How well do first-principles methods describe Y2LiSi2 (P4/mbm)?

Lattice constant c: calculated: DFT-r2SCAN 4.205 Å | lab: 4.144 Å
Lattice constant a: calculated: DFT-r2SCAN 7.152 Å | lab: 7.105 Å